Simulation summary

ordered Al0.2In0.8P0.4Sb0.6 in #8 by rSCAN (remark: doubtful: it includes the strain energy of another functional's geometry) => mixing energy relative to In5P2Sb3 and Al5P2Sb3 in the Imm2 structure 13.23 meV per atom
ordered Al0.6In0.4P0.4Sb0.6 in #44 by DFT-LDA (remark: doubtful: it includes the strain energy of another functional's geometry) => mixing energy relative to In5P2Sb3 and Al5P2Sb3 in the Imm2 structure -4.740 meV per atom